crystal  space group  system  method  density of states within about 0.2 eV of the Fermi level [states/eV per atom]  mean Fermi velocity [10⁵ m/s]
Cs3 Rb1  #225  -  PW91  0.747  5.752
Ni1 Ru3  #47  at 2.5 gigapascals  PW91  1.198  3.830